According to PBE+D3(BJ), cubic BAs (under biaxial strain of +3% in the (001) plane, other dimensions fixed) has a directional harmonic mean hole mass ⟨1/m<sub>h</sub>*⟩⁻¹ of 0.220 m_e, an E(ε) − E(0) of 24.29 meV per atom and an average of the two in-plane principal stresses (tension taken as positive) of 8.923 GPa.
At the PBEsol+D3(BJ) level, zinc-blende BP in F-43m (+1.2% biaxial strain in the (001) plane) shows a directional harmonic mean hole mass ⟨1/m<sub>h</sub>*⟩⁻¹ of 0.268 m_e, an E(ε) − E(0) of 3.865 meV per atom and an average of the two in-plane principal stresses (tension taken as positive) of 4.597 GPa.